With r2SCAN+rVV10//rev-vdW-DF2, we obtain for the reaction AlH2(acac)* → AlH(acac)* + H* on Ni(111) (acac: acetylacetonate) (remark: this method puts whole depositions too far uphill; a bond is so stretched that an adsorbate may be little more than its pieces; a pose with a barely broken bond is lower) a reaction energy (each species adsorbed separately) of -0.69 eV. Calculations on splitting of CH3C(C)CHC(C)CH3* into co-products CH3C(C)CH* and CH3CC* on the (0001) face of ruthenium with optB88-vdW//rev-vdW-DF2 (remark: not checked against measurements) yield a reaction energy (each species adsorbed separately) of 0.57 eV. With rev-vdW-DF2//r2SCAN+rVV10, we obtain for the reaction Hf(MeCp)2Me(OMe) → Hf(MeCp)2(OMe)* + Me* (Hf(MeCp)2Me(OMe) = methoxo(methyl)bis(methylcyclopentadienyl)hafnium) at a full inhibitor layer of (dimethylamino)trimethylsilane (bound by SiMe3(NMe2) → SiC5H14N* + ½ H2; 2.0 per nm²) on bare W(110) (1.48 nm² cell) (remark: not checked against measurements; a product has no bond to the surface, and might desorb; the inhibitors move aside, over an unknown barrier) a reaction energy (from the separated reactants to the adsorbed products) of 0.05 eV. Calculations on *Al(CH3)2 → *Al(CH3) + *CH3 on the Al-terminated (110) facet of Al3Ta with RPBE//rev-vdW-DF2 (remark: this method puts whole depositions too far uphill) yield a reaction energy (each species adsorbed separately) of 0.17 eV. With RPBE//rev-vdW-DF2, we obtain for the reaction MoF6* + Si* → MoF5* + SiF* on the Mo(110) surface (remark: this method puts whole depositions too far uphill; an adsorbed state has a lower form, perhaps behind a barrier) a reaction energy (each species adsorbed separately) of -2.06 eV. With optB88-vdW//rev-vdW-DF2, we obtain for the elementary step NH* + O* → OH* + N* on Al3Sc(111) with mixed Al/Sc termination (remark: not checked against measurements) a reaction energy (each species adsorbed separately) of 1.53 eV. With r2SCAN+rVV10//rev-vdW-DF2, we obtain for the reaction Ru(EtCp)2* → Ru(EtCp)* + (EtCp)* on Ru/Si-terminated CsCl-type RuSi(110) (remark: this method puts whole depositions too far uphill) a reaction energy (each species adsorbed separately) of -0.92 eV. With r2SCAN+rVV10//rev-vdW-DF2, we obtain for the reaction Ti(N(CH3)2)2(NH2)(Cp)* + H* → Ti(N(CH3)2)(NH2)(Cp)* + HN(CH3)2* on N/Ti-terminated TiN(100) (remark: this method puts whole depositions too far uphill) a reaction energy (each species adsorbed separately) of -1.01 eV. With optB88-vdW//r2SCAN+rVV10, we obtain for the reaction O-H* + HfCp(NMe2)3 → O-Hf(C5H5)(NMe2)2* + HNMe2 (HfCp(NMe2)3 = (cyclopentadienyl)tris(dimethylamido)hafnium) at a full inhibitor layer of trimethoxy(phenyl)silane (bound by SiPh(OMe)3 + H* → SiC8H11O2* + CH4O; 2.1 per nm²) on a-SiO2 with a surface OH coverage of 4.1 per nm² (A = 1.45 nm² per cell) (remark: not checked against measurements; one patch of a glass that a learned potential made; the slab has a lower form) a reaction energy (from the separated reactants to the adsorbed products) of -0.08 eV and a reaction energy (from the separated reactants to the separated products) of -0.29 eV. Calculations on the reaction CH2NH* → CH2* + NH* on Ni/Si-terminated NiSi(111) with r2SCAN+rVV10//rev-vdW-DF2 (remark: not checked against measurements) yield a reaction energy (each species adsorbed separately) of -0.43 eV. With RPBE//rev-vdW-DF2, we obtain for H transfer to the surface, SiH2OC(CH3)(CHC(CH3)(O))* → SiHOC(CH3)(CHC(CH3)(O))* + H*, on Ir(211) (remark: not checked against measurements; a pose with a barely broken bond is lower) a reaction energy (each species adsorbed separately) of -1.11 eV. With ωB97M-V//r2SCAN+rVV10, we obtain for the reaction Ru(dmbd)(CO)3 → RuC9H10O3* (in which its C bonds to the surface's O; Ru(dmbd)(CO)3 = tricarbonyl(2,3-dimethylbutadiene)ruthenium) on monoclinic ZrO2(-111), hydroxylated (4.5 bridging OH per nm²) (A = 1.33 nm² per cell) (remark: not checked against measurements) a reaction energy (from the separated reactants to the adsorbed products, with the surface annealed) of -0.72 eV.